Computed values

isolated Cu adatom at a close-packed step of the Cu(100) surface by RPBE (remark: the same calculation in r2SCAN+rVV10 missed its lab check on barriers) => upper-terrace diffusion barrier (hopping) 0.503 eV, Ea for hopping along the step foot 0.313 eV, step-down diffusion barrier via the hopping mechanism, relative to the upper-edge site 0.684 eV, ES barrier for descent by hopping, E_saddle(step) − E_saddle(terrace) 0.222 eV, step-down diffusion barrier via atomic exchange, relative to the upper-edge site 0.552 eV, ΔEES for the exchange mechanism, ETS(descent) − ETS(terrace) 0.090 eV